HSE06 run on La₂Pd₂SiAs (space group P6̄m2), (112̄0) surface, t_film = 8.6 Å finished: calculated band gap = 0.00 eV
PBEsol run on ordered Ba₀.₅Sr₁.₅Pt₄GeSb₃ (space group Fmm2) finished: calculated band gap = 0.00 eV
HSE06 run on SrPdSb (space group I41md) finished: calculated band gap = 0.00 eV
HSE06 run on HfNb₂CN₂ (space group I4mm), (100) surface, t_film = 9.4 Å finished: calculated band gap = 0.00 eV
r2SCAN run on SrPtCuAl₅ (space group Imm2), (010) surface, t_film = 7.3 Å finished: calculated band gap = 0.00 eV
r2SCAN run on MoIr (space group P4/mmm) finished: calculated band gap = 0.00 eV [expt.: MoIr (Pmma): band gap 0 eV (a metal, no gap)]
DD-r²SCANH run on Zn4S3Te (space group I-42m) finished: calculated band gap = 3.07 eV
optB88-vdW run on NaLi₂LaP₂ (space group P3̄m1) finished: calculated band gap = 0.73 eV
HSE06 run on Ga3NPSb (space group P3m1), (11-20) surface, 5.6 Å film finished: calculated band gap = 1.00 eV
rVV10 run on AsNbO₄ (space group P1̄), nanosheet, 2 ML finished: calculated band gap = 2.69 eV
r2SCAN run on SmNi₂Ge₂ (space group I4/mmm) finished: calculated band gap = 0.00 eV
r2SCAN run on Mg₄PdBi, (001) thin film, slab thickness of about 10 Å, indexed in the ordered cell, Mg atoms nearest the surface replaced with Cd finished: calculated band gap = 0.00 eV